According to HSE, double perovskite Ca3TeO6 has a calculated lowest direct bandgap of 5.75 eV, a calculated energy gap including spin-orbit interaction of 5.46 eV and a calculated lowest direct bandgap including spin-orbit interaction of 5.75 eV.
At the r2SCAN+U level, TaFeO4 in Pbcn shows a number of 3d electrons per iron atom in filled states of 5.6, a band center ε_3d − E_VBM of occupied Fe states of -5.80 eV, a number of 5d electrons per tantalum atom in filled states of 2.3, a band center ε_5d − E_VBM of occupied Ta states of -4.17 eV, a number of 2p electrons per oxygen atom in filled states of 5.0 and a band center ε_2p − E_VBM of occupied O states of -2.83 eV.